Computed values

Calculations on a slab cut parallel to the (100) plane of PdCuGa (about 8 Å thick) with DFT-PBEsol yield a density of states within about 0.2 eV of the Fermi energy of 0.498 states/eV per atom. Calculations on the (10-11) surface of Pd3Te4 in R-3m (3.5 Å film) with DFT-r2SCAN yield a density of states within about 0.2 eV of the Fermi energy of 0.326 states/eV per atom. With BEEF-vdW, we obtain for the (10-10) surface plane of ZrTi5 in #189 (4.4 Å film) a density of states within about 0.2 eV of the Fermi energy of 2.022 states/eV per atom. Calculations on the (101) surface of Fe6Co2N in I4/mmm (8.2 Å film) with DFT-HSE06 yield a density of states within about 0.2 eV of the Fermi energy of 0.172 states/eV per atom, a spin polarization around the Fermi energy of -3.18 % and a maximum spin magnetic moment on a single atom of 3.221 μ_B. Calculations on NaCl-type thorium monocarbide with DFT-PBEsol yield a density of states within about 0.2 eV of the Fermi energy of 0.543 states/eV per atom and a Fermi-surface average of v_F of 4.469 10⁵ m/s. Calculations on the (10-10) surface of Ca2CuAl3 in P63/mmc (4.8 Å film) with DFT-PBEsol yield a density of states within about 0.2 eV of the Fermi energy of 0.667 states/eV per atom. With DFT-r2SCAN, we obtain for YbNi2Ge2 in #139 (remark: doubtful) a density of states within about 0.2 eV of the Fermi energy of 1.416 states/eV per atom. With DFT-r2SCAN, we obtain for the (100) surface plane of LaAuZn2In in #119 (6.5 Å film) (remark: doubtful) a density of states within about 0.2 eV of the Fermi energy of 0.750 states/eV per atom. Calculations on the (001) surface plane of VGa2Al8 in #2 (20.8 Å film) with DFT-PBEsol yield a density of states within about 0.2 eV of the Fermi energy of 0.549 states/eV per atom. Calculations on the (101) surface plane of Ti2RuNi2Al5 in #123 (8.6 Å film) with DFT-PBEsol yield a density of states within about 0.2 eV of the Fermi energy of 0.767 states/eV per atom. With r²SCAN+rVV10, we obtain for Rh3Sn4 in #12 a density of states within about 0.2 eV of the Fermi energy of 0.447 states/eV per atom. With DFT-r2SCAN, we obtain for the (110) surface plane of PdNi2Zn3 in #123 (7.8 Å film) (remark: doubtful) a density of states within about 0.2 eV of the Fermi energy of 0.594 states/eV per atom. With DFT-r2SCAN, we obtain for the (11-20) surface plane of La4In3 in #148 (14.6 Å film) a density of states within about 0.2 eV of the Fermi energy of 0.842 states/eV per atom. Calculations on a slab cut parallel to the (10-10) plane of V2W (about 11 Å thick ({211} on the underlying cubic axes)) with DFT-r2SCAN yield a density of states within about 0.2 eV of the Fermi energy of 1.212 states/eV per atom. With DFT (LDA), we obtain for a (100) film of MgScHf (about 8 Å thick) a density of states within about 0.2 eV of the Fermi energy of 1.266 states/eV per atom. Calculations on Heusler Ni2CuSb with DFT-r2SCAN yield a density of states within about 0.2 eV of the Fermi energy of 0.471 states/eV per atom and a Fermi-surface average of v_F of 6.715 10⁵ m/s. Calculations on a slab cut parallel to the (100) plane of BaMgIn3 (about 7 Å thick, with Tl for the outermost In) with DFT (LDA) yield a density of states within about 0.2 eV of the Fermi energy of 0.701 states/eV per atom. With DFT-PBEsol, we obtain for Cu2Sb3 in #167 a density of states within about 0.2 eV of the Fermi energy of 0.365 states/eV per atom. Calculations on the (100) surface plane of TiCoAl in #107 (4.2 Å film) with BEEF-vdW yield a density of states within about 0.2 eV of the Fermi energy of 0.858 states/eV per atom, a spin polarization around the Fermi energy of -15.34 % and a maximum spin magnetic moment on a single atom of 1.120 μ_B. Calculations on the (010) surface plane of Ir2Al8Ge in #12 (14.2 Å film) with r²SCAN+SOC yield a density of states within about 0.2 eV of the Fermi energy of 0.305 states/eV per atom. With DFT-r2SCAN, we obtain for the (110) surface of In3Ga2Te5 in I4/mmm (9.1 Å film) (remark: doubtful) a density of states within about 0.2 eV of the Fermi energy of 0.400 states/eV per atom. Calculations on a 2D slab of IrSnS4 in #12 (4 layers) with r²SCAN+D3(BJ) yield a density of states within about 0.2 eV of the Fermi energy of 0.640 states/eV per atom. Calculations on the (10-10) surface of Au7Ag2 in P-31m (8.6 Å film) with DFT-r2SCAN (remark: doubtful) yield a density of states within about 0.2 eV of the Fermi energy of 0.204 states/eV per atom. With DFT-r2SCAN, we obtain for the (110) surface plane of CoPt2Pd in #123 (5.7 Å film) a density of states within about 0.2 eV of the Fermi energy of 1.035 states/eV per atom, a spin polarization around the Fermi energy of -34.44 % and a maximum spin magnetic moment on a single atom of 2.341 μ_B.